DFT results

compound	symmetry	system	theory	remark	highest-frequency Γ mode without LO–TO splitting [1/cm]
W2NbSi6 (tungsten niobium silicide)	Fmmm, orthorhombic	-	PBEsol	without LO-TO splitting	417
Hf3S2SeTe3	R3, rhombohedral	-	rev-vdW-DF2	without LO-TO splitting	276
SbGa3N3As	P3m1	-	SevenNet-l3i5 (machine-learned potential)	doubtful: it relaxed to a cell whose proportions differ from the given one's by over 8%; without LO-TO splitting	586
LuTaS4 (lutetium tantalum sulfide)	C2/c, monoclinic	+1% uniaxial deformation along [001]	HSE12+SOC	without LO-TO splitting	448
AlGa3P2Sb2	C2, monoclinic	-	PBEsol	without LO-TO splitting	420
SrLaAgGe (strontium lanthanum silver germanide)	F-43m, cubic	-	PBEsol	without LO-TO splitting	136
Cs2HfCl4Br2	I4/mmm	-	PET-OMAD-S (machine-learned potential)	without LO-TO splitting	303
LaPtAs	I41md	+1.5% biaxial strain in the (110) plane	HSE06	without LO-TO splitting	225